Computed values

With ωB97M-V/SMD//B3LYP-D4 with no outer waters, we obtain for [Ti(C9H6NO)(OH)3(H2O)](aq) (distorted octahedral, singlet, ligand bound by 1 phenolic O and 1 ring N; ligand, in any protonation state: 8-hydroxyquinolinate) a Ti IAO atomic charge of 1.46 e, an intrinsic atomic orbital charge on the 8-hydroxyquinolinate ligand of -0.38 e, an average intrinsic atomic orbital (IAO) charge per OH ligand of -0.40 e, a net charge of the inner-sphere water molecule in the intrinsic atomic orbital basis of 0.13 e and a maximum hydrogen IAO charge of 0.429 e.
Calculations on aqueous [TiOF4]²⁻ (distorted square pyramidal, singlet) with ωB97M-V/SMD//B3LYP-D4 with no outer waters yield a Ti IAO atomic charge of 1.50 e, an average IAO charge per F ligand of -0.66 e and an IAO charge on the oxo ligand of -0.86 e.
With ωB97M-V/SMD//B3LYP-D4 with no outer waters, we obtain for [Ti(H2NSO3)(OH)3(H2O)2](aq) (distorted octahedral, singlet, ligand bound by 1 amide N; ligand, in any protonation state: sulfamate) a Ti IAO atomic charge of 1.49 e, a q_IAO(H2NSO3 ligand) of -0.74 e, an average intrinsic atomic orbital (IAO) charge per OH ligand of -0.34 e, a mean q_IAO per H₂O ligand of 0.14 e and a maximum hydrogen IAO charge of 0.441 e.
With ωB97M-V/SMD//B3LYP-D4 with no outer waters, we obtain for aqueous [TiF(OH)(H2O)4]²⁺ (octahedral, singlet) a Ti IAO atomic charge of 1.60 e, a net charge on the F ligand from IAO population analysis of -0.44 e, a mean q_IAO per H₂O ligand of 0.25 e, an OH ligand charge (IAO) of -0.15 e and a maximum hydrogen IAO charge of 0.463 e.
Calculations on aqueous [Ti(SO4)2(H2O)4] (pentagonal bipyramidal, singlet, ligand bound by 3 sulfuryl O; ligand, in any protonation state: sulfate) with ωB97M-V/SMD//B3LYP-D4 with no outer waters yield a Ti IAO atomic charge of 1.52 e, an average SO4 ligand charge (IAO) of -1.20 e, a mean q_IAO per H₂O ligand of 0.22 e and a maximum hydrogen IAO charge of 0.454 e.
With ωB97M-V/SMD//B3LYP-D4 with no outer waters, we obtain for aqueous [TiO(C2H4NO2)(OH)2(H2O)]⁻ (distorted octahedral, singlet, ligand bound by 1 amine N and 1 carboxyl O; ligand, in any protonation state: glycinate) a Ti IAO atomic charge of 1.34 e, an intrinsic atomic orbital charge on the glycinate ligand of -0.56 e, an average intrinsic atomic orbital (IAO) charge per OH ligand of -0.53 e, a net charge of the inner-sphere water molecule in the intrinsic atomic orbital basis of 0.06 e, an IAO charge on the oxo ligand of -0.79 e and a maximum hydrogen IAO charge of 0.418 e.
With ωB97M-V/SMD//B3LYP-D4 with no outer waters, we obtain for [TiO(C6H4O2)(OH)2]2- (solvent: water) (distorted square pyramidal, singlet, ligand bound by 2 phenolic O; ligand, in any protonation state: catecholate) a Ti IAO atomic charge of 1.38 e, an intrinsic atomic orbital charge on the catecholate ligand of -1.37 e, an average intrinsic atomic orbital (IAO) charge per OH ligand of -0.56 e, an IAO charge on the oxo ligand of -0.88 e and a maximum hydrogen IAO charge of 0.378 e.
With ωB97M-V/SMD//B3LYP-D4 with no outer waters, we obtain for aqueous [Ti(C2H4NO2)(OH)3(H2O)] (distorted octahedral, singlet, ligand bound by 1 amine N and 1 carboxyl O; ligand, in any protonation state: glycinate) a Ti IAO atomic charge of 1.47 e, an intrinsic atomic orbital charge on the glycinate ligand of -0.45 e, a net charge of the inner-sphere water molecule in the intrinsic atomic orbital basis of 0.14 e, an average intrinsic atomic orbital (IAO) charge per OH ligand of -0.38 e and a maximum hydrogen IAO charge of 0.431 e.
Calculations on [TiOCl(H2O)4]⁺ in aqueous solution (six-coordinate, distorted octahedral, singlet spin state) with ωB97M-V/SMD//B3LYP-D4 with no outer waters yield a Ti IAO atomic charge of 1.34 e, a net charge on the Cl ligand from IAO population analysis of -0.51 e, a mean q_IAO per H₂O ligand of 0.19 e, an IAO charge on the oxo ligand of -0.57 e and a maximum hydrogen IAO charge of 0.452 e.